{"formula": "Ta4PtAl11", "sg": "C222", "xc": "MACE-MPA-0 (machine-learned potential)", "E_form [eV per atom]": -0.38}
{"formula": "La2PbS4", "sg": "I-42d", "case": "(110) biaxial strain, ε = -0.8%", "xc": "PBE0@PBE", "computed minimum vertical band gap [eV]": 4.069}
{"formula": "MgCdZnO3", "sg": "P2_1", "case": "(001) biaxial strain, ε = +3%", "xc": "r²SCAN", "atomic volume [Å3/atom]": 13.0}
{"formula": "CsLuS2", "sg": "R-3m", "xc": "GGA-PBE", "εs": 13.3}